Computed values

With optB86b-vdW on r2SCAN geometries, we obtain for Y dissolved in ruthenium silicide RuSi [#221] (rich limits from the elemental reference phases or the onset of spontaneous vacancy formation, neglecting secondary compound phases) (remark: the same calculation in r2SCAN missed its lab check; may not be converged with the cell's size; this route is in doubt) an equilibrium Ea for Ru-vacancy-assisted diffusion from the ground-state site, Ru-rich of 6.45 eV and an activation energy for Ru-vacancy-mediated diffusion at equilibrium under Si-rich conditions, referenced to the most stable site of 4.65 eV.
With one-shot HSE06 on r2SCAN+rVV10 orbitals and geometries, we obtain for a substrate-free ZrO2 film with a thickness of 6 cation layers, cut parallel to the (100) plane of the polar Pca21 crystal (polar axis ∥ c, uncapped, 1×2 cell, Zr-site Sc doping in the first subsurface cation plane, 2 Sc and 1 O vacancy per 51 Å²) (remark: not checked against measurements; includes a move of the O vacancy to the surface; the k-mesh can miss a band edge) a dopant-side surface ionization potential of 8.45 eV, a far-side ionization potential (IP) of 8.35 eV, an EEA at the dopant-side face of 3.22 eV, an electron affinity (E_vac − EC), far face of 3.12 eV and a calculated bandgap energy (counting any surface states) of 5.23 eV.
Calculations on the ligand transfer O* + NbCl5 → O-NbCl4* + Cl*, which hands Cl to a top Al atom (originally bonded to 3 O) on clean amorphous Al2O3 surface (1.11 nm² surface cell) with rev-vdW-DF2//r2SCAN+rVV10 (remark: not checked against measurements; a higher saddle may lie on the way; a ligand has nearly transferred in the adsorbed state; one patch of a glass that a learned potential made) yield an activation barrier relative to the adsorbed state of 0.77 eV.
Calculations on the Ge-Ge bond oxidation by aqueous H2O2 in wet etching of germanium (modeled as a Ge(OH)2F-GeH3 cluster) (3 more waters included explicitly, 1 mol dm⁻³ etchant, oxidation proceeds stepwise) with ωB97M-V/SMD//B3LYP-D4 (remark: this method missed its lab check; in ωB97M-V/SMD it lies below a neighboring minimum, so is no barrier from that side) yield a ΔG_TS1 referenced to the separate reactants (Ge–O bond making and H transfer, T = 25 °C) of 48.6 kJ/mol.
With harmonic transition-state theory on RPBE//rev-vdW-DF2, we obtain for Si2Cl6* → 2 SiCl3* over Si-terminated NbSi2(10-12) bearing 3.3 N(CH3)2 per nm² (surface cell area 1.53 nm²) (remark: the surface itself rearranges; the layer rearranges into a higher form than its reference, and a lower one may exist; the search may have missed a lower arrangement of the layer; a lower path, on which other bonds change too, may exist; only an estimate, as no saddle converged; may be too fast, as any rise to the separated fragments isn't counted) a decadic logarithm of the reactive sticking coefficient at 300 °C in the absence of blocking by the layer of -44.5.
With RPBE on r2SCAN geometries, we obtain for Sn_W in a-W39Si23N38 (mean value over the sites sampled) (remark: not checked against measurements; a learned potential made the glass; only 2 sites gave a value; sites were chosen for an easy hop of the host's atom) a binding energy to a neighboring W vacancy (positive = attractive) of 0.67 eV.
With HSE06 on r2SCAN+rVV10 geometries, we obtain for antipolar o-HfO2 (Pbca) doped with 3.12 cat.% La and with H on 1.56% of the anion sites (fully relaxed, single Hf31LaO63H SQS) (remark: not checked against measurements) an E − E_Pca2_1 of -10.0 meV per formula unit.
Calculations on an O atom (bonded to 2 Ga and 2 Zn at 1.83 to 2.14 Å) in amorphous indium gallium zinc oxide with an atomic ratio of In:Ga:Zn = 1:4:1 (undefected host, quenched structure no. 5) with r2SCAN meta-GGA (remark: such values missed their lab check; a learned potential made the glass) yield a ¹⁷O C_Q of -2.72 MHz and a quadrupolar asymmetry parameter ηQ of 0.74.
With r2SCAN + T-matrix and Boltzmann transport, we obtain for Sn-site Al (Al_Sn) in rutile SnO2 (charge 0, 1 unpaired e⁻, defect conc. 1E20/cm³) (remark: this method missed its lab check; leaves out scattering by the defect's spin or reorientation; sensitive to a small gap between the defect's levels) an avg. phonon-defect scattering rate (ΔM only, f = 1.5 THz) of 0.43 ns⁻¹, an avg. phonon-defect scattering rate (ΔM only, f = 2 THz) of 1.4 ns⁻¹, an avg. phonon-defect scattering rate (ΔM only, f = 3 THz) of 7.5 ns⁻¹, an avg. phonon-defect scattering rate (ΔM only, f = 4 THz) of 27 ns⁻¹, an avg. phonon-defect scattering rate (ΔM only, f = 6 THz) of 59 ns⁻¹ and an avg. phonon-defect scattering rate (ΔM only, f = 8 THz) of 39 ns⁻¹.
With LDA on PBEsol geometries, we obtain for amorphous Co2Si (melt-quenched, begun with parallel moments) (remark: a learned potential made the glass) an average size of the atomic magnetic moments of 0.28 Bohr magnetons and a maximum local moment size of 1.29 Bohr magnetons.
With optB88-vdW//rev-vdW-DF2, we obtain for MoH2Cp2 adsorbed on Si-terminated tetragonal MoSi2(112) precovered with 3.6 N(CH3)2 per nm² (surface cell area 1.65 nm²) (remark: the same calculation in rev-vdW-DF2 missed its lab check on clean surfaces) an E_ads (negative if bound) of -0.69 eV.
With r2SCAN meta-GGA, we obtain for Al0.75Sc0.25N (wurtzite), Zn content 2.08% and Hf content 2.08% of cation sites (zero stress, one Al34Sc12HfZnN48 SQS supercell, coherent switching path through the planar layered-hexagonal structure) (remark: the same calculation in r2SCAN+rVV10 missed its lab check; real films switch at far lower fields) an intrinsic Ec from the steepest slope of the path (forward) of 17.8 MV/cm and an intrinsic switching field from the maximum slope of the energy path, backward of 16.8 MV/cm.